Calculated properties

When a Ga atom (bonded to 4 O; 3.84 Å from the defect) at interstitial H (charge -1; as H on metal; nearest metals Zn at 1.7 Å, In at 2.1 Å, Zn at 2.9 Å, Ga at 3.0 Å and In at 3.2 Å) in amorphous InGaZnO4 is calculated with r²SCAN (remark: such values missed their lab check; a learned potential made the glass; usually not the lowest form at this charge; includes a lasting rearrangement of the glass), the C_Q(⁷¹Ga) is 27.7 MHz and the EFG asymmetry parameter η is 0.32.

We ran r2SCAN+rVV10 on a freestanding (110)-oriented HfO2 thin film 8 cation layers thick, cut from the ferroelectric orthorhombic Pca2_1 phase (polarization axis c, lattice free to relax in plane, areas based on the as-cleaved geometry, adsorbate-free) (remark: not checked against measurements) and found that its average Bader charge per cation in cation layer 1 from each surface, both sides averaged is 2.58 e, its average Bader charge per cation in cation layer 2 from each surface, both sides averaged is 2.65 e, its average Bader charge per cation in cation layer 3 from each surface, both sides averaged is 2.66 e and its average Bader charge per cation in cation layer 4 from each surface, both sides averaged is 2.66 e.

When the gas-phase reaction Co(MeCp)2 + H2 → Co(MeCp)H + MeCpH is calculated with r2SCAN-D4//PBE0-D3(BJ) (remark: not checked against measurements; the saddle lies below the separated products; a ground state's spin is unsure; the products need a change of spin; oxidative addition wasn't searched), the one-step barrier height in enthalpy at 298 K with respect to the free reactants is 129.4 kJ/mol.

When the etch step (*Si)SiF3 + HCl(g) → *SiH + SiClF3(g) (HCl breaking the last Si-Si back bond) on H/Si(111) at a coverage of one H on every top-layer Si atom (supercell cross-section 1.15 nm²) is calculated with r2SCAN+rVV10, the Si-Cl distance at the transition state (a bond that the reaction forms) is 2.51 Å, the Si-H distance at the transition state (a bond that the reaction forms) is 1.84 Å, the scissile Cl–H bond length in the transition structure is 1.68 angstrom, the TS bond distance of the Si–Si bond cleaved in the reaction is 2.61 angstrom and the lower limit for the imaginary reaction-coordinate frequency of the activated complex is 777 cm⁻¹.

When the transition state of the gas-phase oxidative addition Ir(EtCp) + NH3 → IrH(EtCp)(NH2) (on the singlet surface) is calculated with ωB97X-D3(BJ), the magnitude of the imaginary wavenumber is 1263 cm⁻¹ and the sum of Hirshfeld atomic charges Σq over the fragment from reactant 1 is -0.06 e.

When the reaction [C2H5O]* + Mo(CO)6 → [C2H5O]Mo(CO)5* + CO at a full inhibitor layer of ethanol (bound by EtOH + OH* → C2H5O* + H2O; 5.4 per nm²), less one molecule per cell, on amorphous Al2O3 with 7.2×10¹⁴ OH/cm² (1.11 nm² supercell, gas pressure 10 Pa) is calculated with transition-state theory on HSE06-D3(BJ)//r2SCAN+rVV10 (remark: not checked against measurements; one patch of a glass that a learned potential made; the slab has a lower form; with estimated vibrations), the log10(net TOF / s⁻¹) at 150 °C, without competing reactions is -14.8, the log10(net TOF / s⁻¹) at 250 °C, without competing reactions is -12.0 and the log10(net TOF / s⁻¹) at 350 °C, without competing reactions is -10.1.

We ran optB88-vdW//rev-vdW-DF2 on AlF2I(ads) → AlF2(ads) + I(ads) on IrAl(110) with mixed Al/Ir termination (remark: this method puts whole depositions too far uphill; a pose with a barely broken bond is lower) and found that its reaction energy relative to isolated adsorbed species, without coadsorbate interactions is -0.32 eV.

When diffusion of the Co vacancy along the coincidence interface of Si-terminated CoSi2(111) with Ta-terminated WC-type TaN(0001) (surface cell ratio 7:12, misorientation 10.9°, ε1 = -2.2% and ε2 = -2.2% in TaN) is calculated with r²SCAN (remark: this method missed its lab check; an idealized interface), the E_segr vs the same defect in bulk CoSi2 (<0 = bound) is -0.64 eV.